Calculated properties

the homogeneous gas reaction in which RhH(PF3)3 oxidatively adds SiH2Cl2 to afford RhH(SiH2Cl)Cl(PF3)3 was studied in ωB97X-D3(BJ), where its Hirshfeld atomic charge on rhodium in reactant 1 equals -0.06 e, its r(Si-Cl) for the reacting bond of reactant 2 equals 2.04 Å, its Mayer's bond order for the reacting silicon-chlorine bond in the second-listed reactant equals 1.18 and its Hirshfeld charge on Si in the second reactant equals 0.35 e.